DFT results

With DD-RSH-CAM, we obtain for a cerium dopant on a silicon site in sinoite (Si₂ON₂) (remark: not checked against measurements) a lowest value of q among the stable charge states of -3 e.
Calculations on the etch step (*Si)3SiH + H(g) → (*Si)2SiH2 + *Si• (H• breaking the Si-Si back bond) on (111) surface of silicon with one H atop every top-layer Si atom (periodic surface cell, 1.15 nm² in area) with r2SCAN+rVV10 (remark: this method missed its lab check on barriers; no saddle was found; semilocal DFT tends to lower or remove radicals' barriers) yield a transition-state energy relative to the initial state of the path of 0.00 eV.
With transition-state theory on ωB97M-V//r2SCAN+rVV10, we obtain for H2 adsorbed on a full inhibitor layer of (diethylamino)trimethylsilane (bound by SiMe3(NEt2) + H* → SiC3H9* + C4H11N; 2.7 per nm²) on amorphous Al₂O₃ film surface with an areal OH density of 7.2/nm² (1.11 nm² of surface per supercell) (remark: r2SCAN+rVV10 missed its lab check on layers' densities and losses; one patch of a glass that a learned potential made; the slab has a lower form) a log10 k_des (k_des in s⁻¹) for desorption of the intact molecule at 250 °C of 13.0, a log10 k_des (k_des in s⁻¹) for desorption of the intact molecule at 350 °C of 12.9 and a log10 k_des (k_des in s⁻¹) for desorption of the intact molecule at 450 °C of 12.9.
Calculations on a shorted capacitor of tetragonal (P4mm) BaTiO3 (001) between Rh(001) electrodes (17 cation planes thick, ending in TiO2, fcc Rh strained to fit the film, abrupt single-domain model) with r2SCAN+rVV10 (remark: the same calculation in HSE06 missed its lab check; carriers spilled into the film in r2SCAN+rVV10, so barriers and fields reflect a pinned band edge, not the interface) yield a Schottky barrier for electrons Φ_Bn (P away from the contact) of 0.35 eV, an electron barrier height for polarization directed toward the interface of -0.30 eV, an E_F − E_V at the interface that the polarisation points away from of 1.87 eV and a p-type Schottky barrier with polarisation pointing towards the interface of 2.51 eV.
With DFT-r2SCAN, we obtain for hcp Ru(0001) under a thin melt-quenched TiN layer (layer of 43 atoms per nm², mean of 2 samples, 101 Å² surface cell) (remark: not checked against measurements; a learned potential made the layer; so thin a layer can crystallize, which makes the result depend on the cell) a k∥-conserving fraction of electron reflection of 0.38 and an electron interband reflection coefficient of 0.47.
With harmonic transition-state theory on rev-vdW-DF2, we obtain for surface decomposition of CH₃NH* to CH₃N* + H* on the Si termination of tetragonal-phase MoSi₂(112) (remark: this method missed its lab check on barriers) a log10 of the forward rate constant in s⁻¹ at 200 °C of -3.1, a log10 of the forward rate constant in s⁻¹ at 300 °C of -0.4, a log10 of the forward rate constant in s⁻¹ at 400 °C of 1.4 and a log10 of the backward rate constant in site⁻¹ s⁻¹ at 300 °C and unit coverages of -1.2.
With DD-RSH-CAM, we obtain for a gold dopant on an aluminum site in AlAs a ZPL of the conduction-band-to-defect transition (initial charge state 0) of 1.34 eV, a reorganization energy for electron capture by the q = 0 defect of 0.21 eV, an average phonon energy ⟨ħω⟩ for electron trapping at a defect of charge 0 of 34 meV, a lower bound on the Huang–Rhys factor S for electron capture in charge state 0 of 6.2, a classical ΔE_b for nonradiative electron capture at charge 0 of 1.51 eV and a peak photon energy emitted if electron capture by the 0 charge state is radiative of 1.13 eV.
With r2SCAN-D4//ωB97X-D3(BJ), we obtain for gaseous IrO2F (name: fluorodioxoiridium) (remark: not checked against measurements) an adiabatic ionization energy of 10.53 eV, a vertical first electron affinity of 2.12 eV, an EA (adiabatic) of 2.53 eV and a VDE (anion) of 2.72 eV.
Calculations on the gas-phase dissociation GeEt⁻ → Ge⁻ + C2H5 with ωB97M-V//ωB97X-D3(BJ) (remark: not checked against measurements) yield a dissociation energy at 0 K of 2.03 eV.
With optB88-vdW//r2SCAN+rVV10, we obtain for butanal adsorbed on amorphous SiO₂ film surface with an areal OH density of 4.1/nm² (1.45 nm² of surface per supercell) (remark: not checked against measurements; one patch of a glass that a learned potential made; the slab has a lower form) an energy of molecular adsorption, with negative values meaning bound of -1.36 eV.
With DFT-r2SCAN, we obtain for STHs (O-O peroxide defect, q = +2) in a-Ga-Zn-O (Ga/Zn = 5/1) (on atoms within a few Å of an O site at the top of the valence band, originally bonded to Ga at 1.90 Å, Ga at 1.90 Å, Zn at 2.07 Å, Ga at 2.29 Å, Fermi level at the conduction band minimum, against the perfect film) (remark: a learned potential made the glass; not checked against measurements, and a related check on crystals missed; one site in one model) a formation energy in charge state +2 of 4.48 eV.
With PBE0-D3(BJ)//ωB97X-D3(BJ), we obtain for dissociative electron attachment to gas-phase HfF₂(OH)₂ yielding F⁻ and HfF(OH)₂ (remark: not checked against measurements) a minimum energy thermochemically required for the reaction at 0 K of 3.54 eV.
Calculations on a C atom (bonded to H, O and 2 C) of intact adsorbed iPrOH on 0.25 ML O(fcc)/Ir(111)-(2×2) (at a coverage of 0.98/nm²) with r2SCAN on r2SCAN+rVV10 geometries yield a C Bader charge (ground state) of 0.43 e, a QTAIM charge of C in the presence of the core hole, including the hole's charge of -0.64 e and an extra electrons in the adsorbate's Bader volumes with the core hole relative to the ground state (overestimate of charge transfer) of 0.32.
Calculations on the gas-phase reaction Ir(MeCp)(chd) → Ir(MeCp) + chd (chd: 1,3-cyclohexadiene) with ωB97M(2)//PBE0-D3(BJ) (remark: not checked against measurements) yield a bond dissociation enthalpy at 298 K of 500.8 kJ/mol.
With DD-PBE0 on r2SCAN geometries, we obtain for Ga dissolved interstitially in low-k organosilicate glass (SiCOH) with two CH3 groups for every three Si (charge state 0, averaged over the lowest-energy site in each cell) (remark: not checked against measurements; the glass is a bond-switching model) a formation energy with μ_Ga set to the energy of an isolated Ga atom of -0.04 eV.
Calculations on a carbon dopant on an oxygen site in MgO (charge +2, spin 1, about C2v symmetry) with r2SCAN on HSE06 geometries (remark: this charge is never the stable one) yield an integrated spin density summed over all C sites of 1.32 electrons, an integrated spin density summed over all Mg sites of 0.21 electrons and an integrated spin density summed over all O sites of 0.46 electrons.
Calculations on the reaction AlHF* → AlH* + F* on Al-terminated RuAl(100) with r2SCAN+rVV10//rev-vdW-DF2 (remark: the same calculation in rev-vdW-DF2 missed its lab check) yield an activation energy from the adsorbed reactant of 0.77 eV.
Calculations on the reaction AlO₂⁺(g, rearranged) → AlO(g) + O⁺(g) with ωB97M-V//ωB97X-D3(BJ) (remark: not checked against measurements; a ground state's spin is unsure; spin-contaminated) yield a dissociation energy at 0 K of 7.47 eV.
With r2SCAN+rVV10//rev-vdW-DF2, we obtain for the reaction Ti(CH3)2Cp2* → Ti(cyclo[CCHCHCHCH])(CH3)2(Cp)* + H* on Si-terminated TiSi(210) (axes b < c < a) (remark: this method puts whole depositions too far uphill) a ΔE of reaction with adsorbates at infinite separation of -0.49 eV.
Calculations on the gas-phase reaction GePh4 → GePh3 + Ph with ωB97M-V//PBE0-D3(BJ) (remark: not checked against measurements) yield a bond dissociation enthalpy at 298 K of 378.8 kJ/mol, a ΔG_r at 298 K and 1 bar of 319 kJ/mol, a ΔG_r at 500 K and 1 bar of 275 kJ/mol and a ΔG_r at 700 K and 1 bar of 232 kJ/mol.
Calculations on an N dangling bond (backed by two Si) with added H near the interface of Si2N2O on Si(001) (0.4 Å into the amorphous Si2N2O from interface 1) with DFT-HSE06 (remark: one site in one model; a lower structure may be missing; not checked against measurements) yield an E(products) − E(reactants) for passivation by atom exchange with molecular H₂, with ε_F at silicon midgap of -0.74 eV.
Calculations on an O atom (bonded to 1 Ga at 1.92 Å, 1 Zn at 2.10 Å and 2 In at 2.15 to 2.29 Å; 6.9 Å into the amorphous InGaZnO4 from the interface) in a stack of amorphous Al2O3 on amorphous InGaZnO4 with HSE06 ΔSCF (remark: atoms' shifts narrowly missed their lab check; one small model of the interface) yield an O 1s XPS peak shift towards higher binding energy from the average position inside the amorphous InGaZnO₄ of -0.06 eV.
With optB88-vdW//r2SCAN+rVV10, we obtain for tetrakis(dimethylamido)molybdenum adsorbed on a full inhibitor layer of bis(dimethylamino)dimethylsilane (bound by SiMe2(NMe2)2 → SiC4H12N* + C2H6N*; 1.3 per nm²) on pristine W(110) (1.48 nm² of surface per supercell) (remark: not checked against measurements) an energy of molecular adsorption, with negative values meaning bound of -0.84 eV.
Calculations on the acid-assisted hydrolytic rupture of the Si–F bond in Si(SiH₃)₃–F (a cluster mimicking halogen-etched silicon) by the H₃O⁺ ion in aqueous media (with 3 extra water molecules treated explicitly, 1 mol L⁻¹ etchant, direct pathway involving no adduct) with ωB97M-V/C-PCM//B3LYP-D4 (remark: this method missed its lab check; no saddle was found, so a constrained structure stands in for it; a structure keeps a stray imaginary mode; probably too high, as the hydronium must stay beside the bond) yield a ΔG(25 °C) for separated reactants → TS (Si–F cleavage with Si–O formation and 2 H transfers) of 106.8 kJ/mol.